r2SCAN predicts that Co₇Tb₂B₃ [No. 191] has a formation energy of -0.3 eV per atom.
r2SCAN gives AlNb₅As₂ [No. 140] a formation energy of -0.6 eV per atom.
r2SCAN gives CaPdAuSn [F-43m] a formation energy of -0.6 eV per atom.
r2SCAN predicts that PtPdIrRu [No. 99] has a formation energy of 0.0 eV per atom.
r2SCAN predicts that MnMo₂Ta₃ [No. 65] has a formation energy of -0.1 eV per atom.
r2SCAN gives Cd₂AgBa [No. 63] a formation energy of -0.3 eV per atom.
r2SCAN predicts that SnAl₄Au₃Y₂ [No. 115] has a formation energy of -0.7 eV per atom.
r2SCAN gives SnTi₂ [No. 63] a formation energy of -0.4 eV per atom.
r2SCAN gives TlK₄F₅ [No. 87] a formation energy of -2.7 eV per atom.
r2SCAN+rVV10 predicts that LiPbMgCl5 [C2/c] has a formation energy of -1.9 eV per atom.
r2SCAN predicts that SnAl₂Au₂ [No. 194] has a formation energy of -0.3 eV per atom.
r2SCAN predicts that Ga₆In₂Mg [No. 191] has a formation energy of 0.1 eV per atom.
r2SCAN+U+rVV10 predicts that Sn₃CrBr₂Cl₆ [No. 12] has a formation energy of -1.0 eV per atom.
r2SCAN gives YbNaSe₂ [No. 166] a formation energy of -1.8 eV per atom.
r2SCAN gives Ca2InGa2 [Cmmm] a formation energy of -0.5 eV per atom.
r2SCAN+U predicts that KMnS₂O₈ [No. 2] has a formation energy of -1.8 eV per atom.
r2SCAN+U gives PdNi₂F₆ [No. 136] a formation energy of -2.0 eV per atom.
r2SCAN+rVV10 predicts that Nb₆YRbCl₁₈ [No. 146] has a formation energy of -1.9 eV per atom.
r2SCAN gives CrTa₂B₂ [No. 127] a formation energy of -0.7 eV per atom.
r2SCAN gives NiCe₂O₂Se₂ [No. 115] a formation energy of -2.5 eV per atom.
r2SCAN predicts that Zn₂FeZr₅ [No. 55] has a formation energy of -0.1 eV per atom.
r2SCAN predicts that tumchaite (Na₂ZrSi₄O₁₁·2H₂O) has a formation energy of -2.5 eV per atom.
r2SCAN+rVV10 gives Rb₂SeCl₄ [No. 139] a formation energy of -1.5 eV per atom.
r2SCAN+U+rVV10 predicts that Ga₂MnBr₂Cl₆ [No. 12] has a formation energy of -1.3 eV per atom.
r2SCAN predicts that HfSe [Pnma] has a formation energy of -1.2 eV per atom.
r2SCAN predicts that Sr6InAl [I4/mmm] has a formation energy of -0.2 eV per atom.
r2SCAN+rVV10 gives Y₆Te₃Se₂S [No. 12] a formation energy of -1.9 eV per atom.
r2SCAN+rVV10 predicts that Tl3ZrBr7 [Cm] has a formation energy of -1.2 eV per atom.
r2SCAN+U predicts that RbLiPuCl6 [P-31c] has a formation energy of -2.1 eV per atom.
r2SCAN+U predicts that NaCrAs2O7 [C2] has a formation energy of -1.8 eV per atom.
r2SCAN predicts that MgPt3B [R-3m] has a formation energy of -0.6 eV per atom.
r2SCAN gives ZrRb₄O₄ [No. 2] a formation energy of -2.2 eV per atom.